r2SCAN+rVV10 predicts that the strontium bromide (100) surface in Pnma, #62 (Br termination above Br and Sr, from the bulk band edges) has an electron affinity of 1.97 eV.
r²SCAN predicts that the CoAuS2 (11-20) surface in R-3m, #166 (CoAuS2 termination above CoAuS2, from the bulk band edges) has an electron affinity of 5.11 eV.
HSE gives the AgTiF6 (01-1) surface in P-1, #2 (F termination above 2 F, from the bulk band edges) an electron affinity of 7.32 eV.
HSE gives the (100) surface of CdP2 in Pna21 (ending in Cd over P, from the bulk band edges) an electron affinity of 2.90 eV.
HSE predicts that the Rb2NaMoF6 (110) surface in Fm-3m, #225 (2 F termination above Rb2NaMoF2, from the bulk band edges) has an electron affinity of 1.11 eV.
r²SCAN gives the double perovskite NaBa2ReO6 (111) surface (half a layer of Na termination above Ba, from the bulk band edges) an electron affinity of 1.63 eV.
HSE predicts that the Ti3Ni4Sb4 (001) surface in I-42m, #121 (half a layer of Ni termination above Sb, from the bulk band edges) has an electron affinity of 3.60 eV.
r2SCAN+rVV10 gives the rock-salt lead telluride (111) surface (half a layer of Pb termination above Te, from the bulk band edges) an electron affinity of 3.25 eV. Measurements on PbTe (Fm-3m) find an electron affinity of 4.6 eV.
r2SCAN+U gives the Ba2InMoO6 (101) surface in I4/mmm, #139 (half a layer of In termination above BaO3, from the bulk band edges) an electron affinity of 2.70 eV.
r²SCAN gives the (102) surface of RbNdTa2O7 in P4/mmm (ending in half a plane of O over O and O, from the bulk band edges) (remark: 4f levels left out) an electron affinity of 3.87 eV.
r2SCAN+rVV10 predicts that the Zr2SeS3 (001) surface in Pmn21, #31 (2 S termination above 2 Zr, from the bulk band edges) has an electron affinity of 5.18 eV.
r²SCAN gives the CuCdF4 (101) surface in I4/mcm, #140 (F termination above Cu, from the bulk band edges) an electron affinity of 5.34 eV.
r2SCAN+rVV10 predicts that the (10-14) surface of TlPrTe2 in R-3m (ending in Te over TlPr, from the bulk band edges) (remark: 4f levels left out) has an electron affinity of 3.43 eV.
HSE predicts that the Ga2AlSb3 (001) surface in I-4m2, #119 (half a layer of Ga termination above Sb and Ga, from the bulk band edges) has an electron affinity of 3.50 eV.
r2SCAN+rVV10 predicts that the SrCaAuBi (331) surface in F-43m, #216 (half a layer of Au termination above Ca, from the bulk band edges) has an electron affinity of 2.86 eV.
HSE gives the BaRh2Si9 (021) surface in C2/c, #15 (Si termination above BaRh, from the bulk band edges) an electron affinity of 3.76 eV.
HSE gives the Sr3MnSi2O8 (11-20) surface in P-3m1, #164 (2 O termination above Sr3MnSi2O4, from the bulk band edges) an electron affinity of 1.05 eV.
r2SCAN+rVV10 gives the K3Os(SO2)(CN)4·H2O (010) surface in P-1, #2 (H termination above OH (out of ONH), N (out of ONH) and KC, from the bulk band edges) an electron affinity of 2.84 eV.
HSE gives the LaCrSe3 (101) surface in Pnma, #62 (Se termination above La, from the bulk band edges) an electron affinity of 4.66 eV.
HSE predicts that the Nb2Rh2GaSb (001) surface in I-42d, #122 (Nb2GaSb termination above 2 Rh, from the bulk band edges) has an electron affinity of 3.82 eV.
r²SCAN gives the GeSiO4 (0001) surface in P3121, #152 (O termination above Si, from the bulk band edges) an electron affinity of 3.78 eV.
r²SCAN predicts that the M'-type thulium tantalate (001) surface (half a layer of O termination above O, from the bulk band edges) (remark: 4f levels left out) has an electron affinity of 3.45 eV.
HSE predicts that the BaAg2CuV2O8 (001) surface in P-1, #2 (half a layer of Cu termination above O, O, Ag, O, V, O and Ba, from the bulk band edges) has an electron affinity of 3.52 eV.
HSE gives the BeCdSn2P4 (001) surface in I-4, #82 (half a layer of P termination above CdSn, from the bulk band edges) an electron affinity of 4.01 eV.